Simulation summary

Crystal	Space group	Theory	Computed direct gap E$_g$^dir [eV]	Computed electronic band gap E$_g$ with SOC included [eV]
Rb$_2$Ag$_2$ZrSe$_4$	C222, orthorhombic	HSE06	2.87	2.55
gadolinium iodate (Gd(IO$_3$)$_3$)	P2$_1$/c, monoclinic	r2SCAN	4.01	3.91